Computed values

compound  system  method  remark  result
gas-phase reaction Ba(tfac)2 → Ba(tfac) + tfac  tfac: trifluoroacetylacetonato  PBE0-D3(BJ)  not checked against measurements  bond dissociation enthalpy (BDE) at 298 K 470.9 kJ mol⁻¹; reaction entropy change at 298 K, 1 bar 181 J/(mol K)
gas-phase reaction BMe2(NSi2H6) → BMe2 + NSi2H6  NSi2H6: disilylamido  ωB97M(2)//PBE0-D3(BJ)  not checked against measurements  bond dissociation enthalpy (BDE) at 298 K 572.8 kJ mol⁻¹
gas-phase reaction AlCl2(OSiH3) → AlCl2 + OSiH3  -  ωB97M(2)//PBE0-D3(BJ)  not checked against measurements  bond dissociation enthalpy (BDE) at 298 K 552.6 kJ mol⁻¹
gas-phase reaction ZnH(vinyl) → ZnH + vinyl  -  PBE0-D3(BJ)  not checked against measurements  bond dissociation enthalpy (BDE) at 298 K 324.4 kJ mol⁻¹; reaction entropy change at 298 K, 1 bar 152 J/(mol K)
gas-phase reaction Al(triaz)3 → Al(triaz)2 + triaz  triaz: 1,3-diisopropyltriazenido  PBE0-D3(BJ)  not checked against measurements  bond dissociation enthalpy (BDE) at 298 K 428.0 kJ mol⁻¹; reaction entropy change at 298 K, 1 bar 267 J/(mol K)
the gas-phase reaction AuMe(NH3) → AuMe + NH3  -  CCSD(T)//PBE0-D3(BJ)  -  bond dissociation enthalpy (BDE) at 298 K 118.5 kJ mol⁻¹
gas-phase reaction InBr3(AsH3) → InBr3 + AsH3  -  CCSD(T)//PBE0-D3(BJ)  -  bond dissociation enthalpy (BDE) at 298 K 49.5 kJ mol⁻¹
gas-phase reaction BMe2(O2CH) → BMe2 + O2CH  -  ωB97M-V//PBE0-D3(BJ)  not checked against measurements  bond dissociation enthalpy (BDE) at 298 K 563.1 kJ mol⁻¹; reaction free energy at 298 K and 1 bar 501 kJ mol⁻¹; reaction free energy at 500 K and 1 bar 459 kJ mol⁻¹; reaction free energy at 700 K and 1 bar 418 kJ mol⁻¹
the gas-phase reaction SiH3(NHiPr) → SiH3 + NHiPr  -  r²SCAN-D4//PBE0-D3(BJ)  not checked against measurements  bond dissociation enthalpy (BDE) at 298 K 370.8 kJ mol⁻¹
gas-phase reaction CoCp(CO)2 → CoCp(CO) + CO  -  ωB97M-V//PBE0-D3(BJ)  this method missed its lab check; may be wrong, to judge by measurements; unsure, as CCSD(T) disagrees  bond dissociation enthalpy (BDE) at 298 K 111.3 kJ mol⁻¹; reaction free energy at 298 K and 1 bar 62 kJ mol⁻¹; reaction free energy at 500 K and 1 bar 28 kJ mol⁻¹; reaction free energy at 700 K and 1 bar -6 kJ mol⁻¹
gas-phase reaction Al(NMe2)(OH)2 → Al(NMe2)(OH) + OH  -  r²SCAN-D4//PBE0-D3(BJ)  not checked against measurements  bond dissociation enthalpy (BDE) at 298 K 514.6 kJ mol⁻¹
gas-phase reaction Fe(C4H6)(CO)3 → Fe(C4H6)(CO)2 + CO  C4H6: butadiene  PBE0-D3(BJ)  this method missed its lab check; a ground state's spin is unsure  bond dissociation enthalpy (BDE) at 298 K 174.0 kJ mol⁻¹; reaction entropy change at 298 K, 1 bar 184 J/(mol K)
gas-phase reaction ZnMeBr → ZnMe + Br  -  ωB97M-V//PBE0-D3(BJ)  -  bond dissociation enthalpy (BDE) at 298 K 394.5 kJ mol⁻¹; reaction free energy at 298 K and 1 bar 356 kJ mol⁻¹; reaction free energy at 500 K and 1 bar 329 kJ mol⁻¹; reaction free energy at 700 K and 1 bar 303 kJ mol⁻¹
gas-phase reaction SiMe3(NHMe) → SiMe3 + NHMe  -  r²SCAN-D4//PBE0-D3(BJ)  not checked against measurements  bond dissociation enthalpy (BDE) at 298 K 389.5 kJ mol⁻¹
gas-phase reaction ZrCp(OtBu)3 → ZrCp(OtBu)2 + OtBu  -  PBE0-D3(BJ)  not checked against measurements  bond dissociation enthalpy (BDE) at 298 K 436.3 kJ mol⁻¹; reaction entropy change at 298 K, 1 bar 196 J/(mol K)
gas-phase reaction Zr(OMe)4(C2H4) → Zr(OMe)4 + C2H4  -  PBE0-D3(BJ)  not checked against measurements; a ligand is only loosely held  bond dissociation enthalpy (BDE) at 298 K 11.6 kJ mol⁻¹; reaction entropy change at 298 K, 1 bar 106 J/(mol K)